We ran GGA-PBEsol on RhPt2Ga2 [P-3m1] and found that its calculated bandgap energy is 0.00 eV.

When Ta4Ge3Sn [Pm] is calculated with HISS+SOC, the mean atomic volume is 18.8 Å3/atom.

We ran sX-LDA on GeSi$_2$ [I4$_1$/amd] and found that its calculated bandgap energy is 0.73 eV.

When CuAgZnSnS4 [I-4] is calculated with CHGNet 0.3.0 (machine-learned potential), the mean atomic volume is 21.9 Å3/atom.

When potassium sodium lead oxide (K$_2$Na$_2$PbO$_4$) [C2/m] is calculated with evGW0@r2SCAN, the calculated bandgap energy is 2.39 eV.

When Pb4CdHgS4Se2 [P1] is calculated with r²SCAN, the enthalpy of formation is -0.58 eV/atom.

When Na2MgSnSe4 [I-4] (at 1.5 GPa) is calculated with r²SCAN, the static dielectric constant is 8.5.

When the Ti-Pt-Ni-Zn compound TiPtNiZn [I-4m2] is calculated with LDA, the enthalpy of formation is -0.66 eV/atom.

We ran PET-OMat-S (machine-learned potential) on Ga$_5$P$_3$Sb$_2$ [R3m] ((11-20)-plane biaxial strain: +2%) and found that its mean atomic volume is 25.1 Å3/atom.

When yttrium aluminum boride (YAlB) [Cmcm] is calculated with HSE06, the Debye temperature from elastic constants is 463.3 K.

We ran MACE-MPA-0 (machine-learned potential) on aluminum tantalum niobium oxide (Al$_2$TaNbO$_8$) [Imm2] and found that its Voigt–Reuss–Hill shear modulus is 105.3 GPa, its Hill-averaged Young's modulus is 268.8 GPa, its highest phonon frequency at q = 0 for the cell used in the calculation is 826.7 cm⁻¹, its mixing energy relative to AlNbO$_4$ and AlTaO$_4$ in the I41md structure is -1.287 meV atom⁻¹, its Voigt-Reuss-Hill Poisson ratio ν$_{VRH}$ is 0.276 and its longitudinal wave velocity of the polycrystalline aggregate is 7.587 km/s.

We ran rVV10 on ScBiO2I2 [P4mm] and found that its enthalpy of formation is -1.98 eV/atom.